{"compound": "KFeO3", "space_group": "R-3m", "method": "DFT-r2SCAN", "crystallographic density D_x [g cm⁻³]": 3.752, "mean nearest-neighbour distance [angstrom]": 2.012, "lattice constant a [angstrom]": 5.037, "unit-cell edge length c [angstrom]": 17.27, "mean separation ⟨d⟩ between iron and its 6 closest neighbors [angstrom]": 1.834}
{"compound": "Ni8Sn2Sb", "space_group": "Immm", "system": "(001) facet, thickness t = 16.4 Å", "method": "DFT-r2SCAN", "D(E) averaged from about 0.2 eV below to about 0.2 eV above E_F [states/eV per atom]": 0.741}
{"compound": "Nb8Al", "space_group": "Fmmm", "system": "neutral Va_Nb (next to 1 Al and 13 Nb), 36-atom cell, Al-rich growth conditions", "method": "DFT-r2SCAN", "formation energy [eV]": 2.87}
{"compound": "Hf5CN4", "space_group": "C2/m", "system": "(100) facet, thickness t = 18.5 Å", "method": "DFT-r2SCAN", "D(E) averaged from about 0.2 eV below to about 0.2 eV above E_F [states/eV per atom]": 0.266}
{"compound": "WCrMn4", "space_group": "F-43m", "system": "neutral Mn_W, 24-atom supercell, elemental reference states", "method": "r²SCAN+rVV10", "remark": "doubtful: the cells may differ in a second way, such as a distortion that only some of them made, so their differences needn't come from the stated change", "formation energy [eV]": -1.10}
{"compound": "HfTa3Si2", "space_group": "Fmm2", "method": "DFT-PBEsol", "enthalpy of formation [eV atom⁻¹]": -0.64}
{"compound": "Pd3Pb2Te2", "space_group": "Pmmn", "method": "DFT-HSE06", "D(E) averaged from about 0.4 eV below to about 0.4 eV above E_F [states/eV per atom]": 0.245}
{"compound": "ZrBrCl", "space_group": "R3m", "method": "rVV10", "effective mass of electrons [m_0]": 0.69}